First-principles data

1. Ni3Sn (P63/mmc): r2SCAN with spin–orbit coupling (remark: not checked against measurements) combined area of the spin-up and spin-down Fermi surfaces 23.6 Å⁻², average Fermi velocity 4.18 ×10⁵ m/s, N(E_F) 0.526 states/(eV atom)
2. rock-salt lutetium monosulfide (Fm-3m): TASK (remark: not checked against measurements) combined area of the spin-up and spin-down Fermi surfaces 32.5 Å⁻², average Fermi velocity 11.2 ×10⁵ m/s, N(E_F) 0.381 states/(eV atom)
3. LaNi2Si (R-3m): HSE06 (remark: not checked against measurements) combined area of the spin-up and spin-down Fermi surfaces 26.0 Å⁻², average Fermi velocity 7.30 ×10⁵ m/s, N(E_F) 0.441 states/(eV atom)
4. YRu2Si2 (I4/mmm): HSE06 (remark: not checked against measurements) combined area of the spin-up and spin-down Fermi surfaces 21.9 Å⁻², average Fermi velocity 6.90 ×10⁵ m/s, N(E_F) 0.342 states/(eV atom)
5. Pd2Be (I4/mmm): PBEsol (remark: not checked against measurements) combined area of the spin-up and spin-down Fermi surfaces 35.4 Å⁻², average Fermi velocity 8.76 ×10⁵ m/s, N(E_F) 0.348 states/(eV atom)
6. NbRh (P2/m): TASK (remark: not checked against measurements; the lattice has imaginary phonons at 295 K in one or more functionals) combined area of the spin-up and spin-down Fermi surfaces 39.4 Å⁻², average Fermi velocity 5.08 ×10⁵ m/s, N(E_F) 0.889 states/(eV atom)
7. AuGa2 (Fm-3m): r2SCAN with spin–orbit coupling (remark: not checked against measurements) combined area of the spin-up and spin-down Fermi surfaces 27.2 Å⁻², average Fermi velocity 12.2 ×10⁵ m/s, N(E_F) 0.282 states/(eV atom)
8. HfCo2Si2 (I4/mmm): r2SCAN with spin–orbit coupling (remark: not checked against measurements) combined area of the spin-up and spin-down Fermi surfaces 23.6 Å⁻², average Fermi velocity 5.23 ×10⁵ m/s, N(E_F) 0.399 states/(eV atom)
9. CsCl-type TiRh: r2SCAN with spin–orbit coupling (remark: not checked against measurements; the lattice has imaginary phonons at 295 K in one or more functionals) combined area of the spin-up and spin-down Fermi surfaces 55.6 Å⁻², average Fermi velocity 4.16 ×10⁵ m/s, N(E_F) 1.35 states/(eV atom)
10. MoNi3 (Pmmn), axes labelled so that a is shorter than b: PBEsol (remark: not checked against measurements) combined area of the spin-up and spin-down Fermi surfaces 30.0 Å⁻², average Fermi velocity 3.04 ×10⁵ m/s, N(E_F) 0.830 states/(eV atom)
11. ScNi2Si2 (I4/mmm): r2SCAN with spin–orbit coupling (remark: not checked against measurements) combined area of the spin-up and spin-down Fermi surfaces 33.4 Å⁻², average Fermi velocity 4.84 ×10⁵ m/s, N(E_F) 0.680 states/(eV atom)
12. Li2AuIn (F-43m): LAK (remark: not checked against measurements) combined area of the spin-up and spin-down Fermi surfaces 31.2 Å⁻², average Fermi velocity 11.9 ×10⁵ m/s, N(E_F) 0.286 states/(eV atom)
13. cubic zirconium monophosphide: TASK (remark: not checked against measurements) combined area of the spin-up and spin-down Fermi surfaces 32.5 Å⁻², average Fermi velocity 9.34 ×10⁵ m/s, N(E_F) 0.430 states/(eV atom)
14. γ-TiAl (P4/mmm): r2SCAN (VASP) (remark: not checked against measurements) combined area of the spin-up and spin-down Fermi surfaces 33.4 Å⁻², average Fermi velocity 4.64 ×10⁵ m/s, N(E_F) 0.768 states/(eV atom)
15. Heusler Pd2ScAl (Fm-3m): r2SCAN with spin–orbit coupling (remark: not checked against measurements; the lattice has imaginary phonons at 295 K in one or more functionals) combined area of the spin-up and spin-down Fermi surfaces 31.2 Å⁻², average Fermi velocity 6.92 ×10⁵ m/s, N(E_F) 0.461 states/(eV atom)
16. tin monophosphide (I4mm): r²SCAN (remark: not checked against measurements) combined area of the spin-up and spin-down Fermi surfaces 24.2 Å⁻², average Fermi velocity 14.1 ×10⁵ m/s, N(E_F) 0.245 states/(eV atom)